Calculated properties

Calculations on HfNb₃S₈ [C2/m] with DFT-LDA yield a formation energy of -1.50 eV/atom.

With MS0, we obtain for MgInAlO4 [R3m] a formation energy of -2.61 eV/atom.

Calculations on HfAuIn [P4/nmm] with r²SCAN yield a formation energy of -0.37 eV/atom.

With r2SCAN+rVV10, we obtain for NbTa₂Ru₃ [Cmmm] a formation energy of -0.24 eV/atom.

With rMS-RPBEl, we obtain for BaNi2P4 [Immm] a formation energy of -0.63 eV/atom.

With HSE, we obtain for LaAlSe₂ [Pmn2₁] a formation energy of -1.51 eV/atom.

Calculations on CrCu₃As₂ [P4̄m2] with GGA-PBEsol yield a formation energy of 0.01 eV/atom.

With PET-OMat-S (machine-learned potential), we obtain for RuRh₃ [P4/mmm] a formation energy of 0.01 eV/atom.

With r²SCAN, we obtain for ScTi₂InC [P4/mmm] a formation energy of -0.70 eV/atom.

With MACE-MPA-0 (machine-learned potential), we obtain for ScZrCuZn [P4mm] a formation energy of -0.25 eV/atom.

Calculations on Lu₃Pd₆AgAu₂ [C2/m] with HSE yield a formation energy of -0.97 eV/atom.

With GGA-PBEsol, we obtain for MgCdO₂ [R3̄m] a formation energy of -1.87 eV/atom.

With GGA-PBEsol, we obtain for RhNiAl₂ [P4/mmm] a formation energy of -0.86 eV/atom.

With r2SCAN+SOC, we obtain for In₂SnS [R3̄m] a formation energy of -0.21 eV/atom.

Calculations on zinc blende MgSe [F4̄3m] with RPA@r2SCAN yield a formation energy of -1.52 eV/atom. As measured, MgSe (phase not stated) has a formation enthalpy of -272.9 kJ/mol.

Calculations on SrB₂SiO₆ [R3̄] with HSE yield a formation energy of -2.78 eV/atom.